compound & space group & method & mean ε2 over 800–2500 nm (interband only, no Drude term) \\
\hline
V4GaC3 & P63/mmc, No. 194 & r2SCAN & 34 \\
SrZn2Ge2 & I4/mmm, No. 139 & r2SCAN & 12 \\
Ta5MnFe4 & P4/mmm, No. 123 & r2SCAN & 27 \\
Ti3Ru2Ag & P4/mmm, No. 123 & r2SCAN & 31 \\
MgNbRu2 & P4/mmm, No. 123 & r2SCAN & 17 \\
RbEuS2 & R-3m, No. 166 & r²SCAN+rVV10 & 2.3 \\
Rh2FeGa & P4/mmm, No. 123 & r2SCAN & 29 \\
Ta2Pd8Ga & Immm, No. 71 & r2SCAN & 27 \\
HfPdAu & C2/m, No. 12 & r2SCAN & 9.3 \\
platinum sesquisulfide & R-3m, No. 166 & r²SCAN+rVV10 & 21 \\
SrNiSb & P63/mmc, No. 194 & r²SCAN+rVV10 & 14 \\
Ti3Mo2Au & P4/mmm, No. 123 & r2SCAN & 54 \\
Ba2Cu2As3 & Cmcm, No. 63 & r²SCAN+rVV10 & 11 \\
Ba2Pd2Sn & Immm, No. 71 & r2SCAN & 24 \\
VMnIr6 & P4/mmm, No. 123 & r2SCAN & 60 \\
Pd5AuIn2 & Pbam, No. 55 & r2SCAN & 29 \\
BaZn2InSn & P4/nmm & r2SCAN & 18 \\
VMoGaC & P-6m2, No. 187 & r2SCAN & 34 \\
Ca5Sn4 & C2/m, No. 12 & r2SCAN & 10 \\
HfIrAl & P-62m & r2SCAN & 29 \\
Y2Ni4AsP3 & P-4m2 & r2SCAN & 35 \\
Ti3Pd2Zn & P4mm, No. 99 & r2SCAN & 41 \\
ScPt5B & P4/mmm & r2SCAN & 21 \\
V2B & I4/mcm, No. 140 & r2SCAN & 37 \\